DFT results

Magnesium on the copper sublattice at the γus configuration for (110) slip by 1/2[1-10] in cubic Cu (space group Fm-3m) was studied in r²SCAN (remark: not checked against measurements), where its segregation energy (on the site nearest the fault plane, negative if bound) equals -0.099 eV and its segregation energy (on the lowest site near the fault, negative if bound) equals -0.115 eV.
Ru in place of one Al atom 2.1 Å below the Al/Co-terminated CoAl(110) surface was studied in RPBE on rescaled rev-vdW-DF2 geometries (remark: the same calculation in rev-vdW-DF2 missed its lab check on pure metals; magnetic, but relaxed without spin; reference state: magnetic, but relaxed without spin), where its segregation energy (from the like site 4.1 Å deep, negative if this site is favored) equals -0.41 eV.
Within r2SCAN+rVV10 on rescaled rev-vdW-DF2 geometries, P in place of one Ti atom 4.2 Å below the Si-terminated C49-TiSi2(021) surface (axes a < c < b, P relaxes off the site) (remark: the same calculation in rev-vdW-DF2 missed its lab check on pure metals; the real surface would probably be partly covered by its own adatoms; reference state: metastable, as a structure with a displaced host atom lies over 1 eV lower) is found to have a segregation energy (from the like site 4.5 Å deep, negative if this site is favored) of -0.51 eV.
Within PBEsol on r2SCAN geometries, P on Rh's site at the top of the slip by 1/6[11-2] on (111) in Rh (space group Fm-3m) (remark: not checked against measurements) is found to have a segregation energy (on the site nearest the fault plane, negative if bound) of -0.314 eV.
Indium replacing aluminum at the intrinsic stacking fault on the (111) plane in cubic AlP (space group F-43m) (charge state 0) was studied in PBEsol on rescaled r2SCAN geometries (VASP) (remark: not checked against measurements), where its segregation energy (on the site nearest the fault plane, negative if bound) equals -0.009 eV and its segregation energy (on the lowest site near the fault, negative if bound) equals -0.015 eV.
Within rev-vdW-DF2, Ta in place of one Si atom in the top plane of the Si-terminated IrSi(011) surface (axes b < a < c) (remark: this method missed its lab check on pure metals; reference state: a whole plane shifted sideways, so it may depend on the slab's size) is found to have a segregation energy (from the like site 4.5 Å deep, negative if this site is favored) of 0.48 eV.
F substituting for N at the cation-centred (111) coherent twin boundary in cubic TiN (space group Fm-3m) was studied in RPBE on r2SCAN geometries (remark: not checked against measurements; the reference site may not be converged), where its segregation energy (on the site nearest the fault plane, negative if bound) equals 0.002 eV.
Substitutional Si solute on the Ru site at the (0001) deformation fault (I2) in hexagonal Ru (space group P6_3/mmc) was studied in r²SCAN (remark: not checked against measurements), where its segregation energy (on the site nearest the fault plane, negative if bound) equals -0.342 eV.
the CoSi(100) slab with one Br atom substituted at the Si site 0.6 Å below its Co/Si-terminated surface (off-site relaxation of Br) was studied in BEEF-vdW on rescaled rev-vdW-DF2 geometries (remark: the same calculation in rev-vdW-DF2 missed its lab check on pure metals), where its segregation energy (from the like site 4.4 Å deep, negative if this site is favored) equals -4.48 eV.
Within RPBE on r2SCAN geometries, S on Ta's site at the top of the slip by 1/2[1-11] on (110) in Ta (space group Im-3m) (remark: not checked against measurements; a lower structure may be missing) is found to have a segregation energy (on the site nearest the fault plane, negative if bound) of -0.662 eV.
Mn substituting for Ga at a prismatic stacking fault (PSF) on (11-20) in hexagonal GaN (space group P6_3mc) (R = 1/2[1-101], q = -1) was studied in HSE06 on r2SCAN geometries (remark: not checked against measurements), where its segregation energy (on the site nearest the fault plane, negative if bound) equals -0.203 eV.
Bismuth on an antimony site at a coherent twin boundary (CTB) on (111) in cubic GaSb (space group F-43m) (rotation twin, q = 0) was studied in r²SCAN (remark: not checked against measurements), where its segregation energy (on the site nearest the fault plane, negative if bound) equals -0.010 eV and its change in the fault energy per 1% of sites (estimated for a dilute random solution) equals 0.1 mJ/m².